First-principles data

Y$_{5}$V$_{2}$O$_{12}$ (P$\bar{1}$) / r²SCAN+U / formation energy per atom -3.51 eV atom⁻¹
Al$_{2}$AsP (P$\bar{4}$m2), (112)-oriented surface / the study of adsorption in HSE06+D4 (starting from r²SCAN's structures) (remark: at this coverage) / hydrogen adsorption energy E$_{ads}$ at the HSE06-D4 level 0.66 eV
LiPd$_{2}$Ag$_{3}$ (P4/mmm) / DFT (r2SCAN) / mean atomic volume 15.4 Å³/atom
K$_{2}$CuF$_{4}$ (Cmce), (100)-oriented surface / r²SCAN+U+rVV10 / specific surface energy 0.30 J m-2
Pd$_{2}$Sb (Cmc2$_{1}$) / r²SCAN+rVV10 / magnetic moment per atom 0.00 μ_B/atom
Ti$_{4}$VGa$_{3}$ (I4/mmm), (100)-oriented surface / DFT (r2SCAN) / work function φ 4.58 eV
Li$_{3}$Al$_{2}$ (R$\bar{3}$m) / DFT (r2SCAN) / mean atomic volume 16.2 Å³/atom
Tl$_{2}$S$_{3}$ (C2/c) / hybrid DFT (HSE06) / computed E$_{g}$ (direct) 1.64 eV / bandgap calculated with spin–orbit coupling (SOC) 1.25 eV
HgCd$_{3}$S$_{4}$ (P$\bar{4}$3m), P$_{\mathrm{i}}$ center / the study of a defect (r²SCAN+rVV10, against HSE06's band edges, with one trapped carrier's self-interaction removed) / defect formation energy at mid-gap under the most favorable growth conditions 2.00 eV / ΔE$_{f}$ of the interstitial (E$_{F}$ at mid-gap, μ of the pure element) 1.82 eV
Ca$_{3}$Pt$_{2}$In (Fd$\bar{3}$m) / DFT (r2SCAN) / largest atom-resolved magnetic moment 0.04 μ_B / μ_0M_s 0.04 T / absolute DOS spin polarization at E$_{F}$ 6 %
ErAgTe2 (P-421m) / hybrid DFT (HSE06) (remark: 4f levels left out) / computed E$_{g}$ (direct) 1.43 eV
FeN2 (Pnnm) / DFT (r2SCAN) / computed band gap 0.00 eV
Fe2Co5Ge (Pbam), (031) surface / DFT (r2SCAN) / specific surface energy 2.18 J m-2
Ti$_{3}$W$_{2}$MoB$_{4}$ (Amm2) / DFT (r2SCAN) / formation energy per atom -0.69 eV atom⁻¹
Y$_{2}$Sc$_{3}$Rh$_{2}$ (C2/m), (100)-oriented surface / DFT (PBEsol) / specific surface energy 1.15 J m-2
CaHfIr$_{2}$ (Fm$\bar{3}$m), (111)-oriented surface / DFT (r2SCAN) / work function φ 2.77 eV
BaPt2 (Fd-3m) / r²SCAN+rVV10 / formation energy per atom -0.86 eV atom⁻¹
Pd$_{3}$Bi$_{2}$As (Cmc2$_{1}$) / DFT (r2SCAN) / formation energy per atom -0.31 eV atom⁻¹
HoCuAl (P$\bar{6}$2m), (0001)-oriented surface / DFT (r2SCAN) / specific surface energy 1.62 J m-2
Mg$_{2}$ZnTe$_{3}$ (Cc) / DFT (r2SCAN) / shear modulus of elasticity 16 GPa / elastic modulus (E) 43 GPa
CdZn$_{3}$S$_{4}$ (P$\bar{4}$3m), Al$_{\mathrm{i}}$ center / the study of a defect (r²SCAN, against HSE06's band edges) / defect formation energy at mid-gap under the most favorable growth conditions 2.34 eV / ΔE$_{f}$ of the interstitial (E$_{F}$ at mid-gap, μ of the pure element) 1.52 eV
vacancy-ordered double perovskite (NH$_{4}$)$_{2}$TeBr$_{6}$ / HSE06+D3 / mean atomic volume 17.4 Å³/atom
ZrCuSiAs (P4/nmm), (113)-oriented surface / DFT (r2SCAN) / specific surface energy 1.52 J m-2
ZnAl$_{2}$Se$_{2}$S$_{2}$ (C2) / r²SCAN, without spin-orbit coupling, over all directions / electron effective mass 0.31 mₑ